Computed values

According to hybrid DFT (HSE06), a Si dangling bond (backed by two Si and one O) with added F near the interface of HfO2/SiO2 on Si(001) (model 2) (0.6 Å deep in Si, interface 4, bottom Si(001)/SiO2 interface) (remark: one site in one model; the site was built around H, so may be tight; a lower structure may be missing; not checked against measurements) has an Eb (positive if bound) vs. F_i at a depth of 6.6 Å in Si, at EF = Ev(Si) of 2.74 eV, a binding energy EB (reference: F interstitial 6.6 Å into the Si, EF = (EC + EV)/2 in Si, positive means bound) of 3.50 eV and an E_bind w.r.t. interstitial F lying 6.6 Å into the Si (εF = E_CBM of Si, positive if exothermic) of 3.55 eV.